First-principles data

PBEsol predicts that Mn2CoNi (P2/m, monoclinic) (-1.2% biaxial strain in the (001) plane) has an electronic density of states near the Fermi level (within about 0.2 eV) of 1.564 states/eV per atom, a mean magnitude of the group velocity on the Fermi surface of 2.671 10⁵ m/s, an E_strained − E_unstrained of 6.267 meV/atom and an average in-plane normal stress (+ tensile, − compressive) of -8.530 GPa. PBE predicts that IrPtAl2 (P4/mmm, tetragonal) (+1% biaxial strain in the (001) plane) has an electronic density of states near the Fermi level (within about 0.2 eV) of 0.258 states/eV per atom, a mean magnitude of the group velocity on the Fermi surface of 7.990 10⁵ m/s, an E_strained − E_unstrained of 1.949 meV/atom and an average in-plane normal stress (+ tensile, − compressive) of 1.955 GPa. PW91 gives SrNaInHg (P4/nmm, tetragonal) an electronic density of states near the Fermi level (within about 0.2 eV) of 0.637 states/eV per atom. r2SCAN+D3(BJ) gives Ag2AuSn (P3m1, trigonal) (+1.5% biaxial strain in the (0001) plane, other dimensions held) (remark: doubtful) an electronic density of states near the Fermi level (within about 0.2 eV) of 0.303 states/eV per atom. PBE gives Pd3In3Sn2 (R3m, rhombohedral) (at 2 GPa) an electronic density of states near the Fermi level (within about 0.2 eV) of 0.395 states/eV per atom. PBE predicts that HfTaNbN3 (Imm2) (+1.2% uniaxial strain along [001]) has an electronic density of states near the Fermi level (within about 0.2 eV) of 0.295 states/eV per atom, an E_strained − E_unstrained of 1.371 meV/atom and a σ_uniaxial (tensile > 0) of 3.360 GPa. PBE predicts that Cu2In (P63/mmc) (on the lattice of Au2In) has an electronic density of states near the Fermi level (within about 0.2 eV) of 0.323 states/eV per atom. PBEsol gives CsS2 (I4/mmm, tetragonal) an electronic density of states near the Fermi level (within about 0.2 eV) of 1.294 states/eV per atom and a mean magnitude of the group velocity on the Fermi surface of 2.243 10⁵ m/s. LDA gives AuGa2AlP4 (Pm, monoclinic) an electronic density of states near the Fermi level (within about 0.2 eV) of 0.313 states/eV per atom. optB88-vdW predicts that Hf4VC5 (R-3m) has an electronic density of states near the Fermi level (within about 0.2 eV) of 0.281 states/eV per atom. PBEsol gives a two-dimensional (2D) nanosheet of NbSnS4 (-0.75% uniaxial strain in its plane, at right angles to a shortest lattice vector) an electronic density of states near the Fermi level (within about 0.2 eV) of 0.458 states/eV per atom, an E_strained − E_unstrained of 0.496 meV/atom and a σ2D (uniaxial, tensile positive) of -0.535 N/m. optB88-vdW gives WRuIrCo (Pmmm, orthorhombic) (-0.75% uniaxial strain along [100]) an electronic density of states near the Fermi level (within about 0.2 eV) of 0.534 states/eV per atom, a mean magnitude of the group velocity on the Fermi surface of 4.667 10⁵ m/s, an E_strained − E_unstrained of 0.769 meV/atom and a σ_uniaxial (tensile > 0) of -2.549 GPa.